Calculated properties

| formula | space group | method | result |
|---|---|---|---|
| SmCu2Sn2 | P4/nmm | DFT (r2SCAN) | wavelength at the reflectance minimum 700 nm; reflectivity at the dip 51 % |
| Sc$_2$ZrRh | Imm2, no. 44 | DFT (r2SCAN) | shear modulus μ 51.5 GPa; elastic modulus 130 GPa; Poisson's ratio 0.26; crystallographic density D$_x$ 5.79 g/cm³; B 89.1 GPa; universal anisotropy factor A$_U$ 0.15 |